formula, case, functional, remark, result
uncovered GaAs(110) surface, "reaction SiMe3(NMe2) → SiMe3* + NMe2* (dissociative adsorption), surface supercell of 1.35 nm²", ωB97M-V//r²SCAN+rVV10, not checked against measurements, E_ads before reaction (negative = bound) -1.19 eV; ΔE_rxn from the separated reactants to the product -0.64 eV
Si(100)-(2×1) surface with every surface dimer terminated by one H per atom, "etch step (*Si)SiCl3 + HCl(g) → *SiH + SiCl4(g) (HCl breaking the last Si-Si back bond; once the site has reacted with 2 HCl), cell area 1.18 nm²", RPBE//r²SCAN+rVV10, not checked against measurements, E_ads before reaction (negative = bound) 0.07 eV
otherwise H-terminated Ge(001)-(2×1), "reaction B(CH3)3(g) → B(CH3)2* + CH3* (dissociative adsorption) at the two atoms of one dimer (bare Ge and bare Ge), surface supercell of 2.56 nm²", RPBE//r²SCAN+rVV10, not checked against measurements, E_ads before reaction (negative = bound) 0.35 eV; ΔE_rxn from the separated reactants to the product -0.43 eV
clean Au(111), "etch step HBr(g) → Br (on 3 Au) + H (on 1 Au) (HBr breaking its H-Br bond), cell area 1.16 nm²", r²SCAN+rVV10, not checked against measurements, E_ads before reaction (negative = bound) -0.33 eV; ΔE from the separated reactants to the product -0.54 eV
InP(001) 2×2 surface under H coverage, "reaction GaCH3(g) + H* → GaH(CH3)* (insertion in a surface bond) at a surface P atom, every dimer bearing a single H, lateral cell area of 1.39 nm²", HSE06-D3(BJ)//r²SCAN+rVV10, not checked against measurements, E_ads before reaction (negative = bound) -0.87 eV; ΔE_rxn from the separated reactants to the product -1.74 eV
"fluorinated monoclinic ZrO2(-111), with 18.0 F per nm²", "etch step *ZrF4 + HF(g) → *ZrF4-F + H (on 1 O) (HF splitting its H-F bond), at a site with one Zr that starts bonded to O at 1.97, O at 1.99, O at 2.24, F at 2.02, F at 2.07, F at 2.16 and F at 2.36 Å, 1.33 nm² cell", RPBE//r²SCAN+rVV10, "not checked against measurements; the surface is metastable, as it has a lower form", adsorption energy E_ads before reaction (negative = exothermic) -0.01 eV
"alpha-cristobalite SiO2 (101) surface, single silanol coverage 4.9 /nm²", "reaction O-SiH(NMe2)2* + N2O → O-Si(NMe2)2(OH)* + N2 (oxidant's insertion; following O-H* + SiH(NMe2)3 → O-SiH(NMe2)2* + HNMe2; the grafted Si is bonded to one O of the surface), surface supercell of 1.63 nm²", ωB97M-V//r²SCAN+rVV10 with a CCSD(T) cluster correction, not checked against measurements, "E_ads before reaction (negative = bound) -0.36 eV; reaction energy ΔE, separated reactants → separated products -4.63 eV; reaction energy ΔE, separated reactants → adsorbed products (before desorption) -4.80 eV; E_des (product) 0.17 eV"
"β-Ga2O3(010), hydroxylated, terminal OH 5.8 nm⁻², bridging OH 5.8 nm⁻²", "reaction OH* + EtSH → SEt* + H2O (surface group's replacement), surface supercell of 1.37 nm²", RPBE//r²SCAN+rVV10, not checked against measurements, "E_ads before reaction (negative = bound) 0.35 eV; reaction energy ΔE, separated reactants → separated products 0.06 eV; E(separated products, best site found) − E(separated reactants) 0.14 eV; reaction energy ΔE, separated reactants → adsorbed products (before desorption) 0.27 eV; E_des (product) -0.21 eV"
uncovered amorphous HfO2 surface, "etch step HF(g) → F (on 1 Hf) + H (on 1 O) (HF splitting its H-F bond, starting over Hf and O), cell area 1.19 nm²", rev-vdW-DF2//r²SCAN+rVV10, not checked against measurements; one patch of a glass that a learned potential made, E_ads before reaction (negative = bound) -0.43 eV; ΔE from the separated reactants to the product -2.20 eV
Si(001)-(2×1) with SB steps having rebonded edges and H passivation away from the reaction site, "reaction Si2H6(g) → SiH3* + SiH3* (dissociative adsorption) at two neighbouring rebonded atoms at a step's foot (bare Ge and bare Ge), surface supercell of 4.73 nm²", rev-vdW-DF2//r²SCAN+rVV10, not checked against measurements, E_ads before reaction (negative = bound) -0.61 eV; ΔE_rxn from the separated reactants to the product -2.24 eV
"α-Al2O3(0001), hydroxylated, 15.3 bridging OH groups/nm²", "reaction O-AlEt2* + H2O → O-AlEt(OH)* + C2H6 (co-reactant's ligand exchange; following O-H* + AlEt3 → O-AlEt2* + C2H6; the grafted Al is bonded to one O and one OH of the surface), surface supercell of 1.37 nm²", ωB97M-V//r²SCAN+rVV10, not checked against measurements, "E_ads before reaction (negative = bound) -0.65 eV; reaction energy ΔE, separated reactants → separated products -1.74 eV; reaction energy ΔE, separated reactants → adsorbed products (before desorption) -2.05 eV; E_des (product) 0.31 eV"
"β-Si3N4(0001) (NH2: 6.0 nm⁻², NH: 6.0 nm⁻²)", "etch step (*N)2(*NH)Si(OH) + H2O(g) → (*N)2Si(OH)2···*NH2 (H2O adding across the Si-N back bond (to *NH), with a neighbouring group of the surface as the proton's relay), in-plane cell area of 1.50 nm²", RPBE//r²SCAN+rVV10, not checked against measurements, adsorption energy E_ads before reaction (negative = exothermic) -0.25 eV; reaction energy ΔEr (product relative to isolated reactants) 1.73 eV
"clean Si0.25Ge0.75(001)-(2×1) surface, pseudomorphically strained to Si (−3.0% strain)", "reaction GeH4(g) → GeH3* + H* (dissociative adsorption) at the two atoms of one dimer (bare Si and bare Si), surface supercell of 2.36 nm²", HSE06-D3(BJ)//r²SCAN+rVV10, not checked against measurements; one random arrangement of the alloy, "E_ads before reaction (negative = bound) -0.53 eV; energy of the product at the best site found, relative to the separated reactants -2.38 eV"
"amorphous Si2N2O with 1.7 NH2, 3.4 OH and 3.4 NH per nm²", "reaction NH2* + aniline → NHPh* + NH3 (surface group's replacement), simulation cell of area 1.18 nm²", rev-vdW-DF2//r²SCAN+rVV10, not checked against measurements; one patch of a glass that a learned potential made, "adsorption energy E_ads of the reactant (negative = exothermic) -0.78 eV; reaction energy at the best site found, after byproduct desorption and relative to the separated reactants -0.28 eV"
uncovered TiN(100) surface, "reaction BH3 → BH2* + H* (dissociative adsorption), surface supercell of 1.16 nm²", r²SCAN+rVV10, not checked against measurements, E_ads before reaction (negative = bound) -2.53 eV; ΔE_rxn from the separated reactants to the product -1.39 eV
adsorbate-free Si(001)-(2×1), "reaction AsH3(g) → AsH2* + H* (dissociative adsorption; AsH2 goes to the Si atom and H to the P atom) at the two atoms of one dimer (bare Si and bare P), surface supercell of 2.36 nm²", HSE06-D3(BJ)//r²SCAN+rVV10, not checked against measurements; its electronic state is in doubt; the adsorbed state is at another site, E_ads before reaction (negative = bound) -1.12 eV
amorphous Ta2O5 with 4.7 OH per nm², "reaction O-H* + Ti(NMe2)4 → O-Ti(NMe2)3* + HNMe2 (first ligand exchange), 1.27 nm² cell", rev-vdW-DF2//r²SCAN+rVV10, not checked against measurements; one patch of a glass that a learned potential made, "E_ads before reaction (negative = bound) -1.04 eV; reaction energy ΔE, separated reactants → separated products -1.58 eV; E(separated products, best site found) − E(separated reactants) -1.62 eV; reaction energy ΔE, separated reactants → adsorbed products (before desorption) -1.96 eV; E_des (product) 0.38 eV"
clean bixbyite In2O3(111) surface, "etch step CF4(g) → CF3 (on 1 O) + F (on 2 In) (CF4 breaking its C-F bond), in-plane cell area of 1.78 nm²", HSE06-D3(BJ)//r²SCAN+rVV10, not checked against measurements, adsorption energy E_ads before reaction (negative = exothermic) -0.23 eV; reaction energy ΔEr (product relative to isolated reactants) -2.14 eV
"NH2/H-terminated AlN(10-10) (one NH2 per surface Al, one H per surface N)", "reaction N-H* + GaMe3 → N-GaMe2* + CH4 (first ligand exchange), simulation cell of area 0.93 nm²", HSE06-D3(BJ)//r²SCAN+rVV10, not checked against measurements, "adsorption energy E_ads of the reactant (negative = exothermic) -1.13 eV; overall reaction energy ΔE (isolated reactants → isolated products) -0.92 eV; reaction energy at the best site found, after byproduct desorption and relative to the separated reactants -1.91 eV; ΔE (separated reactants → adsorbed products, before desorption) -0.81 eV"